The (101) facet of C6H3Li2N3O7 in P2_1 (terminated by O over Li and OH, from the bulk band edges) was studied in r2SCAN+rVV10, where its conduction band minimum below the vacuum level equals 4.08 eV.
The (001) surface of CrPSe3 in P21/m (ending in PSe over 2 Se, from the bulk band edges) was studied in r2SCAN+rVV10, where its conduction band minimum below the vacuum level equals 4.63 eV.
The (001) facet of Na2CN2 (sodium cyanamide) in C2/m (terminated by Na over N, from the bulk band edges) was studied in r2SCAN, where its conduction band minimum below the vacuum level equals -0.34 eV.
The (001) facet of LaAuOSe in Cmme (terminated by half a plane of Au over Se, from the bulk band edges) was studied in HSE06, where its conduction band minimum below the vacuum level equals 4.36 eV.
Within HSE06, the (101) surface of Cu2GaAlSe4 in I-4 (ending in Se over Al, Se and Ga, from the bulk band edges) is found to have a conduction band minimum below the vacuum level of 4.09 eV.
Within HSE06, the (001) surface of Sb8Se3S9 in P-1 (ending in Se over S, 2 Sb, 2 S and 2 S, from the bulk band edges) is found to have a conduction band minimum below the vacuum level of 4.02 eV.
The (010) facet of HgBeS2 in Pna2_1 (terminated by S over HgBe, from the bulk band edges) was studied in r2SCAN, where its conduction band minimum below the vacuum level equals 4.20 eV.
Within HSE06, the (10-10) facet of ZnS (zinc sulphide) in P3m1 (terminated by Zn2S2 over Zn3S3, from the bulk band edges) is found to have a conduction band minimum below the vacuum level of 3.57 eV. In the lab, ZnS (cubic, F-43m) shows an electron affinity of 3.9 eV (298 K).
The (100) surface of NaMoSbO5 in P21/c (ending in O over Na, from the bulk band edges) was studied in r2SCAN, where its conduction band minimum below the vacuum level equals 3.38 eV.
The (010) facet of PtOF2 in Pca2_1 (terminated by F over F and Pt, from the bulk band edges) was studied in HSE06, where its conduction band minimum below the vacuum level equals 8.04 eV.
Within r2SCAN, the (001) facet of ZnSiAsP in Cc (terminated by half a plane of AsP over ZnSi, from the bulk band edges) is found to have a conduction band minimum below the vacuum level of 4.20 eV.
The (001) facet of NiVO3 in P-1 (terminated by Ni over 3 O, from the bulk band edges) was studied in r2SCAN+U, where its conduction band minimum below the vacuum level equals 3.29 eV.
Within r2SCAN+U, the (100) facet of galaxite (manganese aluminum oxide) (terminated by half a plane of Mn over 2 O, from the bulk band edges) is found to have a conduction band minimum below the vacuum level of 1.66 eV.
The (011) surface of CuMnCrO4 in Imma (ending in half a plane of Mn over Cu, from the bulk band edges) was studied in HSE06, where its conduction band minimum below the vacuum level equals 2.57 eV.
The (010) facet of C2H7N4NaO2 in Pnma (terminated by 2 H over O and H, from the bulk band edges) was studied in r2SCAN+rVV10, where its conduction band minimum below the vacuum level equals 0.63 eV.
The (100) facet of spinel manganese chromite (terminated by half a plane of Mn over 2 O, from the bulk band edges) was studied in HSE06, where its conduction band minimum below the vacuum level equals 1.52 eV.